{"formula": "α-Al2O3(0001) after chlorination, bearing 5.1 terminal Cl and 5.1 bridging OH per nm²", "case": "reaction O-H* + Hf(NEtMe)4 → O-Hf(NEtMe)3* + HNEtMe (first ligand exchange), surface cell area 1.37 nm²", "xc": "r2SCAN+rVV10", "remark": "other bonds change too", "length of the newly formed Hf-O bond in the product [Å]": 2.29}